Simulation summary

ScAu2In in Fm-3m (r2SCAN structure) was studied in LAK, where its average Fermi velocity equals 8.68 ×10⁵ m/s. MoO2(NH3)Br2 adsorbed on the Mo/N-terminated (001) surface of β-Mo2N was studied in optB88-vdW//rev-vdW-DF2 (remark: the same calculation in rev-vdW-DF2 missed its lab check), where its formation energy referenced to solid Mo and gas-phase HBr, NH3, H2O and H2 equals -7.63 eV. Within rev-vdW-DF2, the loss of one F atom from adsorbed CF3C(O)CC(O)O to the Cu(111) surface, leaving CF2C(O)CC(O)O* and F* is found to have a C-F bond length in the transition state (breaking bond) of 2.01 angstrom, a magnitude of the TS imaginary frequency with the slab atoms held fixed of 268 cm-1, a q_Bader(ads) at the TS of -1.82 e and an E_ZPE(TS) − E_ZPE(IS) of -0.06 eV. An O atom (bonded to 3 In and 1 Ga at 1.97 to 2.35 Å) in amorphous indium gallium zinc oxide with an atomic ratio of In:Ga:Zn = 4:1:1 (defect-free, melt-quenched sample 4) was studied in HSE06 on r2SCAN geometries (remark: such values missed their lab check; a learned potential made the glass), where its nuclear quadrupole coupling constant C_Q of ¹⁷O equals 2.38 MHz.